Q: What does DFT (PBEsol) give for Cs2SnCl3I3 (space group R3m)?
A: The hole mass (harmonic mean over directions) is 0.586 m_e.

Q: What does DFT (PBE) give for CuGaSSe (space group Cc) (at 8 GPa)?
A: The hole mass (harmonic mean over directions) is 0.290 m_e.

Q: What does DFT (PBEsol) give for Hf3Ge3N8 (space group R3) (remark: doubtful)?
A: The hole mass (harmonic mean over directions) is 1.574 m_e.

Task: estimate the SCAN result for LaGeAlTiO6 (space group F-43m) (remark: doubtful).
Answer: hole mass (harmonic mean over directions) 1.226 m_e

Task: estimate the PBE+D3(BJ) result for In2PI (space group R3m).
Answer: hole mass (harmonic mean over directions) 0.499 m_e

Task: estimate the PBE+U result for Ba3Ti2SnO9 (space group Cmmm) (+3.38% shear strain between [010] and [100]) (remark: doubtful).
Answer: hole mass (harmonic mean over directions) 1.174 m_e

Q: What does LAK give for Ba2CaHf3O9 (space group Amm2) (remark: doubtful)?
A: The hole mass (harmonic mean over directions) is 1.354 m_e.

Task: estimate the r2SCAN meta-GGA result for ScIn2AlO6 (space group R3) (remark: doubtful).
Answer: hole mass (harmonic mean over directions) 2.293 m_e

Q: What does vdW-DF-cx give for Zn5S4Te (space group I-4m2)?
A: The hole mass (harmonic mean over directions) is 0.454 m_e.

Task: estimate the DFT (PBEsol) result for KLiTa2O6 (space group R3) (remark: doubtful).
Answer: hole mass (harmonic mean over directions) 1.944 m_e

Q: What does DFT (PBE) give for Al4PAs3 (space group Pc)?
A: The hole mass (harmonic mean over directions) is 0.255 m_e and the energy relative to the I-42m order is 0.812 meV/atom.

Task: estimate the DFT (PBE) result for GaAl4Sb5 (space group Cm) (+2.4% biaxial strain in the (100) plane, other dimensions held).
Answer: hole mass (harmonic mean over directions) 0.096 m_e, energy relative to the unstrained cell 12.10 meV/atom and mean in-plane stress, positive in tension 2.550 GPa

Q: What does DFT-LDA give for TiSi3O8 (space group R3m) (+1.12% shear strain between [0001] and [1-100]) (remark: doubtful: the differences between the cells may be largely numerical noise or rounding)?
A: The hole mass (harmonic mean over directions) is 1.450 m_e.

Q: What does PBE+D3(BJ) give for Mo3WSe8 (space group Pmm2) (+1.5% biaxial strain in the (010) plane, other dimensions held)?
A: The hole mass (harmonic mean over directions) is 0.842 m_e, the energy relative to the unstrained cell is 5.719 meV/atom and the mean in-plane stress, positive in tension is 3.234 GPa.

Q: What does SCAN give for HfTi3O8 (space group P2/m)?
A: The hole mass (harmonic mean over directions) is 2.264 m_e.

Task: estimate the DFT (PBEsol) result for SnSiO4 (space group C2) (-2.4% biaxial strain in the (010) plane) (remark: doubtful).
Answer: hole mass (harmonic mean over directions) 2.284 m_e

Task: estimate the DFT (PBE) result for NaBaHfBiO6 (space group F-43m) (remark: doubtful).
Answer: hole mass (harmonic mean over directions) 1.475 m_e

Task: estimate the DFT (PBEsol) result for Si3GeO8 (space group C2).
Answer: hole mass (harmonic mean over directions) 2.383 m_e

Task: estimate the rev-vdW-DF2 result for Sn4S7Se (space group P3m1).
Answer: hole mass (harmonic mean over directions) 0.533 m_e

Q: What does rSCAN give for Cs2LiLuCl6 (space group R-3m)?
A: The hole mass (harmonic mean over directions) is 1.739 m_e.

Q: What does DFT-LDA give for Lu2GaYO6 (space group P-6m2)?
A: The hole mass (harmonic mean over directions) is 2.019 m_e.

Q: What does r2SCAN meta-GGA give for YScAlInN4 (space group Cm) (-1.2% uniaxial strain along [001])?
A: The hole mass (harmonic mean over directions) is 0.671 m_e, the energy relative to the unstrained cell is 0.797 meV/atom and the uniaxial stress, positive in tension is -1.579 GPa.

Q: What does SCAN give for HZO (HfZrO4) (space group P-4m2) (+2% uniaxial strain along [110]) (remark: doubtful)?
A: The hole mass (harmonic mean over directions) is 1.462 m_e.

Task: estimate the r2SCAN meta-GGA result for SnPbHf2O6 (space group Amm2) (+2% biaxial strain in the (010) plane, other dimensions held).
Answer: hole mass (harmonic mean over directions) 0.665 m_e and mean in-plane stress, positive in tension 5.975 GPa

Q: What does AM05 give for tetragonal lead titanate (at 16 GPa) (remark: doubtful)?
A: The hole mass (harmonic mean over directions) is 0.386 m_e.

Task: estimate the DFT (PBEsol) result for CdMnSeTe (space group Cm) (remark: doubtful).
Answer: hole mass (harmonic mean over directions) 0.365 m_e

Q: What does r2SCAN+D3(BJ) give for H2SeO4 (space group P212121) (+1% uniaxial strain along [010]) (remark: doubtful)?
A: The hole mass (harmonic mean over directions) is 4.422 m_e.

Q: What does DFT-LDA give for InGaAlP3 (space group P3m1) (+2.4% shear strain between [1-100] and [0001])?
A: The hole mass (harmonic mean over directions) is 0.246 m_e, the energy relative to the unstrained cell is 1.510 meV/atom and the shear stress is 0.943 GPa.

Q: What does DFT (PBE) give for CsRbCa2I6 (space group P4/mmm) (remark: doubtful)?
A: The hole mass (harmonic mean over directions) is 1.032 m_e.

Task: estimate the r2SCAN meta-GGA result for MgO (space group Fm-3m) (-2.4% biaxial strain in the (001) plane, other dimensions held).
Answer: hole mass (harmonic mean over directions) 1.023 m_e

Q: What does PBE+D3(BJ) give for Mo4SSe5Te2 (space group P3m1) (P3m1 order with 12% unlike pairs)?
A: The hole mass (harmonic mean over directions) is 0.965 m_e.

Q: What does DFT (PBE) give for CBTSe (BaCu2SnSe4) (space group Ama2) (-3% biaxial strain in the (001) plane, other dimensions held) (remark: doubtful)?
A: The hole mass (harmonic mean over directions) is 1.209 m_e.